First-principles data

- m-zirconium(IV) oxide, C_O–Y_Zr, charge +2, spin 1/2, on the O site with 3 Zr at a mean 2.09 Å, about C1 symmetry, nucleus: Zr with 7 O at 2.10 to 2.23 Å, 2.93 Å from the atom with the most spin: DD-PBE0 on HSE06 geometries (remark: the isotropic part lacks core polarization) ⁹¹Zr dipolar hyperfine term T (A∥ = a_iso + 2T) -2.24 MHz